Computed values

PBE0-D3(BJ)/SMD//B3LYP-D4 run on aqueous-phase scission of the silicon–germanium bond in SiH₂(GeH₃)-GeH₃ (a molecular model for SiGe) by the HF₂⁻ ion, 1 M etchant, 2 more waters treated explicitly, associative channel (remark: this method missed its lab check; ωB97M-V's barriers for Ge and SiGe are far above those from measured etch rates) finished: maximum Gibbs energy rise from the reactants or any minimum to a later transition state at 25 °C = 93.2 kJ mol⁻¹, log10 of the reaction rate per bond in 1/s from the Eyring equation at 25 °C with 1 M etchant = -3.5
r²SCAN-D4/SMD//B3LYP-D4 run on the aqueous cleavage of the Si-Si bond of Si(OH)3-SiH(SiH3)2 (a cluster model of silicon) by water, 3 further explicit waters, in pure water, an alternative to the lowest path found, associative path (remark: this method missed its lab check) finished: maximum Gibbs energy rise from the reactants or any minimum to a later transition state at 25 °C = 80.1 kJ mol⁻¹
DLPNO-CCSD(T)/CBS//B3LYP-D4 plus ωB97M-V/SMD solvation run on the aqueous cleavage of the Si-O bond of SiF2-O in the ring SiF2O(SiH2O) (a cluster model of strained SiO2) by F⁻, 3 further explicit waters, etchant at 1 mol/L, associative path (remark: this method missed its lab check; rough, as its top isn't a saddle) finished: maximum Gibbs energy rise from the reactants or any minimum to a later transition state at 25 °C = 36.5 kJ mol⁻¹, log10 of the reaction rate per bond in 1/s from the Eyring equation at 25 °C with 1 M etchant = 6.4
LC-ωPBE-D3(BJ)/SMD//B3LYP-D4 run on splitting of the silicon model compound SiH₂(SiH₃)-SiH₃ at the Si-Si bond by the HF₂⁻ anion in water, 1 M etchant, 6 more waters treated explicitly, associative channel (remark: this method missed its lab check; rough, as its top isn't a saddle) finished: maximum Gibbs energy rise from the reactants or any minimum to a later transition state at 25 °C = 128.3 kJ mol⁻¹, log10 of the reaction rate per bond in 1/s from the Eyring equation at 25 °C with 1 M etchant = -9.7
PBE0-D3(BJ)/SMD//B3LYP-D4 run on the aqueous oxidation of the Si-Ge bond of SiH-Ge at a corner of a ten-atom cage cut from silicon and capped with H, as on a (111) face, with Si elsewhere (a cluster model of SiGe) by peracetic acid, 3 further explicit waters, etchant at 1 mol/L, one-step oxidation (remark: this method missed its lab check; ωB97M-V's barriers for Ge and SiGe are far above those from measured etch rates) finished: maximum Gibbs energy rise from the reactants or any minimum to a later transition state at 25 °C = 106.5 kJ mol⁻¹, log10 of the reaction rate per bond in 1/s from the Eyring equation at 25 °C with 1 M etchant = -5.9
ωB97M-V/SMD//B3LYP-D4 run on the aqueous cleavage of the Ga-O bond of Ga(OH)F(H2O)-OGa(OH)2(H2O) (a cluster model of Ga2O3) by H2O2 (keeping its O-O bond), 3 further explicit waters, etchant at 1 mol/L, a path on which the metal first binds the new group (remark: this method missed its lab check; the metal has fewer neighbors than in many solids, so may react far more easily than its film; the metal may hold too few waters; ωB97M-V's barriers on metals are below measured ones; forms with a further bridge, which can be much lower, were left out) finished: maximum Gibbs energy rise from the reactants or any minimum to a later transition state at 25 °C = 40.5 kJ mol⁻¹, log10 of the reaction rate per bond in 1/s from the Eyring equation at 25 °C with 1 M etchant = 5.7
LC-ωPBE-D3(BJ)/SMD//B3LYP-D4 run on HCl-assisted H₂O₂ oxidation of the Si-Si bond of the Si model cluster SiF₃-SiH₃ in aqueous solution, stepwise oxidation by 1 molar preassociated etchant with 3 added explicit waters (remark: this method missed its lab check) finished: maximum Gibbs energy rise from the reactants or any minimum to a later transition state at 25 °C = 76.2 kJ mol⁻¹, log₁₀(k_TST/s⁻¹) per bond (25 °C, [preassociated etchant] = 1 M) = -0.6
PBE0-D3(BJ)/SMD//B3LYP-D4 run on the aqueous cleavage of the Si-N bond of Si(OH)3-NHSiH3 (a cluster model of silicon nitride) by HF2⁻, 2 further explicit waters, etchant at 1 mol/L, associative path (remark: this method missed its lab check; ωB97M-V's Si-N barriers are far below those from measured etch rates) finished: maximum Gibbs energy rise from the reactants or any minimum to a later transition state at 25 °C = 49.7 kJ mol⁻¹, log10 of the reaction rate per bond in 1/s from the Eyring equation at 25 °C with 1 M etchant = 4.1